Simulation summary

crystal, symmetry, system, functional, remark, result
ordered Sc₀.₅In₀.₅N, "Cm, No. 8", -, DFT-LDA, doubtful: it includes the strain energy of another functional's geometry, E_f -1.1 eV atom⁻¹
WFeIr₆, "P4/mmm, No. 123", -, DFT (PBEsol), -, E_f -0.2 eV atom⁻¹
Cu₂CrSe₄, "I4̄2m, No. 121", uniaxially strained by -1% along [001], r2SCAN+rVV10, -, mean ε_trans 0.118 %
C4HClN2S2, P21/c, at 1 GPa, rVV10, -, softest optical mode frequency at q = 0 (negative if unstable) 35.55 1/cm
CsRb₂CdF₅, "Immm, No. 71", (100)-plane biaxial strain: -2.25%, PET-OMat-S+D3(BJ) (machine-learned potential), -, strain energy per atom 5.014 meV atom⁻¹; direction-averaged in-plane stress σip (positive for tension) -1.752 GPa
C12H16CdN2S8, C2/m, -, HSE06+D3(BJ), -, theoretical direct band gap 2.411 eV
CuCo₃Al₂, "P4/mmm, No. 123", -, PBEsol+DMFT, -, largest lasting magnetic moment of any d shell in the paramagnetic regime 0.375 Bohr magnetons; highest instantaneous on-site magnetic moment of the d electrons 1.418 Bohr magnetons; effective mass enhancement 1.644
Y6IrO12, R-3, -, DFT-LDA, -, maximum site-projected spin moment 1.347 Bohr magnetons
C10H22MnN4O16P4, P-1, -, HSE06 hybrid DFT, -, theoretical bandgap energy 4.7 eV
MnF3, C2/c, spins parallel, DFT (PBEsol), -, magnetization M 1.0 μB/atom
Mn₂B₂Ge, "Cmmm, No. 65", -, r2SCAN meta-GGA, doubtful: it includes the strain energy of another functional's geometry, E_f 0.0 eV atom⁻¹
Ni₃Se, "Cmcm, No. 63", -, vdW-DF2, -, density of states within about 0.2 eV of the Fermi energy 1.155 states/eV per atom
ordered Mg₀.₅Hg₀.₅O, "Pmmn, No. 59", at the lattice parameters of MgCdO₂, BEEF-vdW, -, theoretical bandgap energy 0.0 eV
CoGaB₂O₆, "R3̄, No. 148", AFM stacking of FM (101̄0) layers, r2SCAN meta-GGA, -, maximum site-projected spin moment 3.083 Bohr magnetons
In₂GaBP₄, "Amm2, No. 38", -, HSE06 hybrid DFT, -, theoretical density 4.455 g cm⁻³; nearest-neighbor distance averaged over all atoms 2.232 Å; lattice parameter a 7.732 Å; lattice parameter b 7.625 Å; c-axis length 10.98 Å
layered perovskite Rb₂MnF₄, -, -, HSE06 hybrid DFT, -, maximum site-projected spin moment 4.644 Bohr magnetons